{"formula": "KGa3", "sg": "I-4m2", "xc": "r²SCAN", "percent a-axis strain at 1% volumetric strain": 0.35, "percentage lattice strain Δc/c at 1% volume dilatation": 0.30}
{"formula": "BCu2InS4", "sg": "No. 82", "xc": "r²SCAN", "percent a-axis strain at 1% volumetric strain": 0.37, "percentage lattice strain Δc/c at 1% volume dilatation": 0.26}
{"formula": "V2GaC", "sg": "P63/mmc", "xc": "r²SCAN", "percent a-axis strain at 1% volumetric strain": 0.35, "percentage lattice strain Δc/c at 1% volume dilatation": 0.29}
{"formula": "hcp Co", "sg": "No. 194", "xc": "r²SCAN", "percent a-axis strain at 1% volumetric strain": 0.31, "percentage lattice strain Δc/c at 1% volume dilatation": 0.38}
{"formula": "O6RhSr3Y", "sg": "No. 167", "xc": "r²SCAN", "percent a-axis strain at 1% volumetric strain": 0.38, "percentage lattice strain Δc/c at 1% volume dilatation": 0.24}
{"formula": "AgCaP", "sg": "No. 189", "xc": "r²SCAN", "percent a-axis strain at 1% volumetric strain": 0.35, "percentage lattice strain Δc/c at 1% volume dilatation": 0.30}
{"formula": "Cr2B", "sg": "Fddd", "xc": "r²SCAN", "percent a-axis strain at 1% volumetric strain": 0.37, "percentage b-axis strain at 1% volumetric strain": 0.30, "percentage lattice strain Δc/c at 1% volume dilatation": 0.33}
{"formula": "Cu2GaAlO4", "sg": "P-3m1", "xc": "r²SCAN", "percent a-axis strain at 1% volumetric strain": 0.42, "percentage lattice strain Δc/c at 1% volume dilatation": 0.16}
{"formula": "calcium ferrite-type Al2CaO4", "xc": "r²SCAN", "percent a-axis strain at 1% volumetric strain": 0.38, "percentage b-axis strain at 1% volumetric strain": 0.31, "percentage lattice strain Δc/c at 1% volume dilatation": 0.31}
{"formula": "Ga3O7P", "sg": "No. 160", "xc": "r²SCAN", "percent a-axis strain at 1% volumetric strain": 0.39, "percentage lattice strain Δc/c at 1% volume dilatation": 0.23}
{"formula": "O12ScY7", "sg": "No. 15", "xc": "r²SCAN", "percent a-axis strain at 1% volumetric strain": 0.33, "percentage b-axis strain at 1% volumetric strain": 0.33, "percentage lattice strain Δc/c at 1% volume dilatation": 0.34}
{"formula": "Al2MgSi2", "sg": "No. 164", "xc": "r²SCAN", "percent a-axis strain at 1% volumetric strain": 0.25, "percentage lattice strain Δc/c at 1% volume dilatation": 0.49}